Calculated properties

Within r2SCAN, the (10-10) facet of ScZn2 [P63/mmc, no. 194] (terminated by Sc2Zn over 2 Zn) is found to have an outward relaxation of surface Sc atoms relative to the slab center of -0.03 Å and an outward relaxation of surface Zn atoms relative to the slab center of 0.10 Å.

Within HSE06, the point defect H_i in BaV2TeO8 [P21/c, no. 14] is found to have a transition level ε(1+/0) measured from the VBM of 1.53 eV and a transition level ε(1+/0) measured down from the CBM of 2.35 eV.

The point defect Co_Ca in SrCa5S6 [C2/m, no. 12] (Wyckoff site 4h, x = 0, y = 0.17, z = 0.5) was studied in r2SCAN with HSE06 band edges, where its ZPL for capture of a valence-band hole (initial charge state -1) equals 2.14 eV, its structural relaxation energy after a defect of charge -1 captures a hole equals 0.69 eV, its mean phonon energy Eph for capture of a hole by the -1 charge state equals 24 meV, its lower bound on the Huang–Rhys factor S for hole capture in charge state -1 equals 28.7, its ΔEb (classical, nonradiative hole capture, q = -1) equals 0.75 eV and its emission peak energy for radiative hole capture in charge state -1 equals 1.44 eV.

Within r2SCAN, the (0001) facet of Ba3YIr2O9 [P63/mmc, no. 194] (terminated by half a layer of Y over BaO3) is found to have an outward relaxation of surface Y atoms relative to the slab center of -0.21 Å.

The random-alloy phase of W0.75V0.25S2 [R3m, no. 160] was studied in r2SCAN+rVV10, where its heat of formation equals -0.94 eV per atom.

The point defect Ti_Mg in lanthanum magnesium titanate [P21/c, no. 14] was studied in r2SCAN with HSE06 band edges, where its photoluminescence linewidth at 300 K for recombination of a valence-band hole with the defect in charge state +1 equals 0.57 eV.

The (10-3) facet of Ca4Ta2O9 [P21/c, no. 14] (terminated by Ca2Ta2O5 over O, from the bulk band edges) was studied in r2SCAN, where its conduction band minimum below the vacuum level equals 1.97 eV.

Within r2SCAN, the (100) facet of Ag2SiS3 [P21/c, no. 14] (terminated by Ag over S) is found to have a tensile surface stress τ averaged over in-plane directions of -0.3 N/m.

A Hf_Zr-Y_Zr pair in m-zirconium oxide was studied in HSE06 (remark: the host may rearrange around Y_Zr(+1)), where its Eb for Hf_Zr[0] + Y_Zr[1+] -> (Hf_Zr-Y_Zr)[1+] (> 0 is attractive) equals 0.01 eV.

Within r2SCAN+rVV10, C16H14CuO6 [P21/c] is found to have a computed 1L band gap of 1.45 eV and a computed single-layer minimum direct Eg (same spin channel) of 1.47 eV.

Within HSE06, a Ga_Al-V_Al pair in θ-aluminium oxide [C2/m, no. 12] (remark: v_Al(+2) can rearrange into a lower defect; the host may rearrange around v_Al(+2)) is found to have an Eb for Fermi energy at the valence band edge (> 0 is attractive) of -0.77 eV.

S on O's site in Bi(HSeO3)(SeO3) [Cc] (site 4a at 0.24 0.23 0.13) was studied in r2SCAN+rVV10 with HSE06 band edges (remark: further charges may be stable), where its transition level ε(1+/0) measured from the VBM equals 0.85 eV and its transition level ε(1+/0) measured down from the CBM equals 4.03 eV.

The point defect Ga_Sn in stannic sulfite [P21/c, no. 14] was studied in r2SCAN with HSE06 band edges (remark: further charges may be stable), where its transition level ε(0/1-) measured from the VBM equals 1.91 eV and its transition level ε(0/1-) measured down from the CBM equals 2.47 eV.

The (100) facet of Al2Ge2O7 [P21/c, no. 14] (terminated by O over Al, from the bulk band edges) was studied in r2SCAN, where its ionization potential equals 9.00 eV.

Within HSE06, a N_P-V_Ga pair in zinc-blende gallium monophosphide (remark: N_P–v_Ga(+1) can rearrange into a lower defect; the host may rearrange around N_P–v_Ga(+1); N_P–v_Ga can rearrange into a lower defect; at or just beyond a band edge in HSE06) is found to have a transition level ε(1+/0) measured from the VBM of -0.07 eV and a transition level ε(1+/0) measured down from the CBM of 2.31 eV.

The (110) facet of Cu2HgGeTeS3 [Cm, no. 8] (terminated by half a layer of Hg over S, from the bulk band edges) was studied in r2SCAN, where its ionization potential equals 5.11 eV.